Calculated properties

| crystal | space group | case | method | remark | result |
|---|---|---|---|---|---|
| rhombohedral ordered Ga<sub>0.5</sub>Al<sub>0.375</sub>In<sub>0.125</sub>Sb | R3m, No. 160 | - | GGA-PBE | doubtful: it includes the strain energy of another functional's geometry | E<sub>mix</sub> (ref. GaAlSb<sub>2</sub> and GaInSb<sub>2</sub>, both R3m) 3.244 meV atom⁻¹ |
| orthorhombic CrSBr | Pmmn, No. 59 | 2D form, 2 ML | rev-vdW-DF2 | - | E<sub>vac</sub> − E<sub>VBM</sub> 5.88 eV |
| rhombohedral InBAs<sub>2</sub> | R3m, No. 160 | - | revPBE+D3(BJ) | - | mean atomic volume 20.4 Å³/atom |
| Heusler TiCo<sub>2</sub>Sn(110) slab | Fm-3m, No. 225 | film thickness 6.4 Å | r²SCAN | doubtful: it includes the strain energy of another functional's geometry | surface energy σ 2.03 J/m² |